Simulation summary

C14 Os₂Tm was studied in DFT (r2SCAN), where its interband ε2 (3 eV) equals 21 and its interband ε2 (5 eV) equals 10.
orthorhombic Pd₂Ge₃ in Pnma, no. 62 was studied in DFT (r2SCAN), where its interband ε2 (0.5 eV) equals 61, its interband ε2 (0.75 eV) equals 48, its interband ε2 (1 eV) equals 46, its interband ε2 (1.25 eV) equals 38, its interband ε2 (1.5 eV) equals 35 and its interband ε2 (2 eV) equals 28.
Within DFT (r2SCAN), MgAu11 in Cmmm is found to have an interband ε2 (3 eV) of 8.7 and an interband ε2 (5 eV) of 4.5.
Hf6CuTe2 in P-62m was studied in DFT (r2SCAN), where its interband ε2 (3 eV) equals 13 and its interband ε2 (5 eV) equals 9.6.
hexagonal ordered Sc₁.₅Al₀.₅N in P6₃/mmc, no. 194 was studied in DFT (r2SCAN), where its interband ε2 (3 eV) equals 8.5 and its interband ε2 (5 eV) equals 7.7.
Within r²SCAN+rVV10, orthorhombic ordered CsCd₀.₅Zn₀.₅Sb in Ibam, no. 72 is found to have an interband ε2 (3 eV) of 13 and an interband ε2 (5 eV) of 6.0.
Within DFT (r2SCAN), orthorhombic Au₆Pd₆Y in Immm, no. 71 is found to have an interband ε2 (3 eV) of 11 and an interband ε2 (5 eV) of 5.8.
Within DFT (r2SCAN), tetragonal SnIrNiLaP in P4/nmm, no. 129 is found to have an interband ε2 (3 eV) of 14 and an interband ε2 (5 eV) of 9.1.
rhombohedral PdSe in R3m, no. 160 was studied in DFT (r2SCAN), where its interband ε2 (0.5 eV) equals 61, its interband ε2 (0.75 eV) equals 33, its interband ε2 (1 eV) equals 34, its interband ε2 (1.25 eV) equals 30, its interband ε2 (1.5 eV) equals 25 and its interband ε2 (2 eV) equals 17.
orthorhombic Zn₈Mg₃Y₃ in Immm, no. 71 was studied in DFT (r2SCAN), where its interband ε2 (0.5 eV) equals 74, its interband ε2 (0.75 eV) equals 51, its interband ε2 (1 eV) equals 44, its interband ε2 (1.25 eV) equals 39, its interband ε2 (1.5 eV) equals 28 and its interband ε2 (2 eV) equals 15.
tetragonal ZrScSi in P4/nmm, no. 129 was studied in DFT (r2SCAN), where its interband ε2 (0.5 eV) equals 38, its interband ε2 (0.75 eV) equals 29, its interband ε2 (1 eV) equals 30, its interband ε2 (1.25 eV) equals 26, its interband ε2 (1.5 eV) equals 20 and its interband ε2 (2 eV) equals 20.
Within r²SCAN+rVV10, monoclinic Ti₃CTe₃ in P2₁/m, no. 11 is found to have an interband ε2 (0.5 eV) of 29, an interband ε2 (0.75 eV) of 18, an interband ε2 (1 eV) of 15, an interband ε2 (1.25 eV) of 21, an interband ε2 (1.5 eV) of 18 and an interband ε2 (2 eV) of 14.
orthorhombic Pt₂ZrSc₃ in Pmc2₁, no. 26 was studied in DFT (r2SCAN), where its interband ε2 (3 eV) equals 10 and its interband ε2 (5 eV) equals 11.
orthorhombic RuMnCr₂ in Pmmm, no. 47 was studied in DFT (r2SCAN), where its interband ε2 (3 eV) equals 22 and its interband ε2 (5 eV) equals 11.
tetragonal NiCo₃Sc₄ in P4/mmm, no. 123 was studied in DFT (r2SCAN), where its interband ε2 (0.5 eV) equals 4.3, its interband ε2 (0.75 eV) equals 9.1, its interband ε2 (1 eV) equals 17, its interband ε2 (1.25 eV) equals 19, its interband ε2 (1.5 eV) equals 18 and its interband ε2 (2 eV) equals 14.
Ni2Cu3Al3 in P-62m was studied in DFT (r2SCAN), where its interband ε2 (3 eV) equals 14 and its interband ε2 (5 eV) equals 7.9.
chi-phase Re₂₄Ti₅ was studied in DFT (r2SCAN), where its interband ε2 (3 eV) equals 27 and its interband ε2 (5 eV) equals 18.
tetragonal AgTaZr in P4/nmm, no. 129 was studied in DFT (r2SCAN), where its interband ε2 (3 eV) equals 14 and its interband ε2 (5 eV) equals 10.
Within DFT (r2SCAN), hexagonal PdHf₅Sb₃ in P6₃/mcm, no. 193 is found to have an interband ε2 (0.5 eV) of 79, an interband ε2 (0.75 eV) of 58, an interband ε2 (1 eV) of 36, an interband ε2 (1.25 eV) of 30, an interband ε2 (1.5 eV) of 23 and an interband ε2 (2 eV) of 22.
tetragonal Al₄Au₃MgLa₂ in P-4m2, no. 115 was studied in DFT (r2SCAN), where its interband ε2 (0.5 eV) equals 49, its interband ε2 (0.75 eV) equals 35, its interband ε2 (1 eV) equals 21, its interband ε2 (1.25 eV) equals 18, its interband ε2 (1.5 eV) equals 16 and its interband ε2 (2 eV) equals 15.
Within DFT (r2SCAN), tetragonal PtSrN in P4₂/mmc, no. 131 is found to have an interband ε2 (0.5 eV) of 26, an interband ε2 (0.75 eV) of 21, an interband ε2 (1 eV) of 7.5, an interband ε2 (1.25 eV) of 3.7, an interband ε2 (1.5 eV) of 2.8 and an interband ε2 (2 eV) of 2.6.
monoclinic Zn₄CuBa in C2/m, no. 12 was studied in DFT (r2SCAN), where its interband ε2 (3 eV) equals 9.4 and its interband ε2 (5 eV) equals 3.9.
Within r²SCAN+rVV10, Ba5Ag2N2 in C2/m is found to have an interband ε2 (3 eV) of 5.5 and an interband ε2 (5 eV) of 2.5.
Within DFT (r2SCAN), orthorhombic YAsS in Pnma, no. 62 is found to have an interband ε2 (0.5 eV) of 21, an interband ε2 (0.75 eV) of 23, an interband ε2 (1 eV) of 20, an interband ε2 (1.25 eV) of 17, an interband ε2 (1.5 eV) of 17 and an interband ε2 (2 eV) of 17.